DFT results

| compound | space group | case | functional | remark | result |
|---|---|---|---|---|---|
| Al4NP3 | R3m | As_P center (site 3 of 3), 1-in-12 replacement | hybrid DFT (HSE06) | - | computed width of the largest electronic gap close to EF 1.080 eV; computed energy gap between occupied and unoccupied states 1.080 eV |
| Ni3AuO | Pm-3m | N_O center, 1-in-7 replacement | SOGGA | - | density of states N(E) averaged over approximately EF ± 0.4 eV 1.342 states/eV per atom |
| Ga2BN2P | Imm2 | - | DFT (r2SCAN) | - | K0 180 GPa |
| ordered InP0.5As0.25Sb0.25 | I-4 | Ge_As center, 1-in-5 replacement | hybrid DFT (HSE06) | - | computed width of the largest electronic gap close to EF 0.626 eV; computed energy gap between occupied and unoccupied states 0.000 eV |
| V8Ru | I4/mmm | (101) surface, slab thickness = 5.6 Å | BLYP | - | work function 2.93 eV |
| NaTaN2 | I-42d | (110) surface, slab thickness = 15.0 Å | r²SCAN+D3(BJ)-ATM | - | ionization potential 3.93 eV |
| In2PSb | P1 | neutral In vacancy (site 2 of 4), 32-atom cell, from the pure elements | hybrid DFT (HSE06) | doubtful: it includes the strain energy of another functional's geometry | E_f 3.30 eV |
| RuNiSi | P3m1 | - | optPBE-vdW | doubtful: it includes the strain energy of another functional's geometry | formation energy per atom -0.33 eV atom⁻¹ |
| W2NCl8 | P-1 | F_Cl center (site 4 of 4), 1-in-24 replacement | hybrid DFT (HSE06) | doubtful: it includes the strain energy of another functional's geometry | substitution energy E_sub -2.08 eV |
| RuRhCoAl3 | P3m1 | (11-20) surface, slab thickness = 4.1 Å | hybrid DFT (HSE06) | - | magnetization M 0.35 μB/atom |
| Si2CGe | Cm | neutral Si vacancy (site 6 of 8), 48-atom cell, from the pure elements | r²SCAN+D3(BJ)+SOC | doubtful: it includes the strain energy of another functional's geometry | E_f 3.00 eV |
| Hf5Si3 | P63/mcm | Ca substituting for Hf (15-fold site), 1 in 20 | DFT (r2SCAN) | - | substitution energy E_sub 1.36 eV |
| orthorhombic WP2 | - | Li_W center, 1-in-12 replacement | N12 | doubtful: it includes the strain energy of another functional's geometry | substitution energy E_sub 2.36 eV |
| Ti2Hf2MoC5 | R-3m | Sc substituting for Hf, 1 in 8 | r²SCAN+SOC | - | density of states N(E) averaged over approximately EF ± 0.4 eV 0.213 states/eV per atom |
| ZrRuSi | Cc | - | rMS-RPBEl | - | density of states N(E) averaged over approximately EF ± 0.4 eV 0.395 states/eV per atom |
| BeAg2SnTeS3 | P1 | - | PET-OMat-S (machine-learned potential) | - | VRH shear modulus G 19.16 GPa; Young's modulus (Voigt–Reuss–Hill average) 51.11 GPa; ω_max(Γ) of the simulation cell 507.6 cm⁻¹; mixing energy relative to BeAg2SnS4 and BeAg2SnTe4 in the I-4 structure 19.04 meV per atom; ν_VRH 0.334; polycrystalline longitudinal sound velocity 3.931 km s⁻¹ |